ZnScInS₄ (space group Imma), T = 600 K
functional: r2SCAN
phononic part of the thermal conductivity for heat flow along the crystallographic a axis: 2.9 W/(m K)
lattice thermal conductivity along the b axis: 2.5 W/(m K)
LTC along the c-axis: 2.6 W/(m K)

MgCd₃Te₄ (space group Amm2)
functional: r²SCAN+rVV10 and r²SCAN
centre of the most intense infrared absorption band: 141 cm-1
intensity of the strongest IR band: 230 km/mol
total infrared absorption intensity: 1238 km/mol
highest infrared-active longitudinal optical mode frequency: 267 cm-1

MnFeF4 (space group Pnc2)
functional: r²SCAN+U
remark: has imaginary modes; without LO-TO splitting
top zone-centre optical mode: 483 cm-1

Ca₂MnN₃ (space group C2/c), T = 600 K
functional: r2SCAN
median mean free path of heat carriers: 1.8 nm
median group speed of heat-conducting phonon modes: 2.8 km/s
median phonon scattering time for heat-carrying modes: 0.66 ps